Simulation summary

Crystal & Case & Theory & Remark & Result \\
\hline
Hf in place of Si at the interface of SiO2 on Si(001), abrupt model & 1.69×10¹⁴ per cm² & r2SCAN meta-GGA & energies inside the oxide are probably several eV too high; an idealized interface; this method failed its lab check & energy relative to the main interface site (in place of Si, in the interior of Si) 3.91 eV; energy relative to the main interface site (in place of Si, in the sixth atomic layer of Si) 3.88 eV; energy relative to the main interface site (in place of Si, in the third atomic layer of Si) 3.85 eV; energy relative to the main interface site (in place of Si, in the first atomic layer of Si) 1.03 eV; energy relative to the main interface site (in place of Si, in the interface) 0.00 eV; energy relative to the main interface site (in place of Si, in the interior of SiO2) 0.23 eV \\
cubic ZrIr$_{3}$(110) on top of cubic gadolinium oxide (110) & - & r2SCAN+rVV10 & this method failed a lab check: work of separation & work of separation 2.41 J/m² \\
Ni$_{3}$Sn$_{4}$–4H-SiC(0001) interface & - & r2SCAN meta-GGA & - & interface energy 1.63 J/m² \\
tantalum monoboride–cadmium telluride (001) interface & - & r2SCAN with HSE06 band edges & this method failed its lab check & electron barrier 0.58 eV; hole barrier 0.66 eV \\
PtGa$_{2}$–gallium phosphide (001) interface & - & r2SCAN with HSE06 band edges & this method failed a lab check: a barrier's change between two contacts on one III–V crystal; this method failed a lab check: a barrier's change between two nitrides or other such compounds on Si or Ge & electron barrier 1.39 eV; hole barrier 0.84 eV \\
orthorhombic strontium zirconate (010) on top of fcc rhodium(100) & - & r2SCAN+rVV10 & this method missed its lab check & static permittivity of the film's bulk crystal along the normal 36.0; electronic permittivity of the film's bulk crystal along the normal 4.25 \\
cubic dysprosium oxide (110)/cubic silicon(110) heterostructure & - & r2SCAN+rVV10 with HSE06 band edges & 4f levels left out & valence offset (film less substrate) -3.74 eV; conduction offset (film less substrate) 0.63 eV \\
V2Ga5 on Ge(001) & - & r2SCAN with HSE06 band edges & this method failed its lab check & electron barrier 0.57 eV; hole barrier 0.09 eV \\
hexagonal magnesium(10$\bar{1}$0) on top of wurtz-stannite AgCd$_{2}$GaS$_{4}$(010) & - & r2SCAN+rVV10 & this method failed a lab check: work of separation & work of separation 0.94 J/m² \\
AgMg(110) on YF3(111) (β-YF3 structure) & - & r2SCAN+rVV10 & - & spacing 1.74 Å \\
yttrium(0001)/molybdenum mononitride (10$\bar{1}$0) stack & - & r2SCAN+rVV10 & - & spacing 1.60 Å \\
Al/Si junction, Al(001) on Si(001), with substitutional In on the Si site at the interface & 1.69×10¹⁴ per cm² & r2SCAN meta-GGA & another sort of site lies lower; the contact is strongly strained; a lone dopant may differ; an idealized interface; this method failed its lab check & segregation energy (from the interior of Si) -0.99 eV \\